DFT results

Crystal & Symmetry & System & Functional & Calculated band-gap energy [eV] \\
\hline
cubic WMg$_{6}$ & Fm$\bar{3}$m & - & HSE06 & 0.00 \\
tetragonal Co$_{5}$Ir & P4/mmm & - & PBEsol & 0.00 \\
triclinic CsRb$_{3}$Cd$_{4}$O$_{2}$S$_{4}$ & P1 & at the lattice parameters of CsRb$_{3}$Cd$_{4}$O$_{2}$Se$_{4}$ & HSE06 & 2.65 \\
cubic TiTaFeCo & F$\bar{4}$3m & -3% (001) biaxial strain & mBEEF & 0.00 \\